Calculated properties

r²SCAN run on reduced-density amorphous InGaZnO4 (ρ = 5.53 g cm⁻³), O atom (bonded to 3 In and 1 Zn; 3.66 Å from the defect) at an O vacancy (charge 0; the missing O was bonded to 2 Ga and 3 Zn; nearest metals Zn at 1.7 Å, Ga at 1.7 Å, Ga at 2.3 Å, Zn at 2.4 Å and Zn at 2.5 Å) (remark: such values missed their lab check; a learned potential made the glass; the sign means little, as η is near 1) finished: quadrupole coupling C_Q of ¹⁷O = -3.11 MHz, field-gradient asymmetry η = 0.99